DFT results

crystal	system	functional	remark	formation energy at the VBM for charge state -1 [eV]
P-MoCu2S4	Cu-site vacancy, defect formation energy minimized over growth conditions	r2SCAN+rVV10 with HSE06 band edges	further charges may be stable	1.90